First-principles data

Crystal & Space group & Method & Formation enthalpy [eV atom⁻¹] \\
\hline
Ba3YRuO6 & R-3c & r²SCAN & -2.74 \\
NaGaMo$_{3}$O$_{8}$ & No. 186 & r2SCAN+U & -1.94 \\